AlSbSe₂Te (#156) / r²SCAN+D3(BJ) / formation energy from the elements -0.50 eV per atom
Cd₂Be₄Se₃S₃ (#1) / PET-OMAD-S (machine-learned potential) / formation energy from the elements -0.79 eV per atom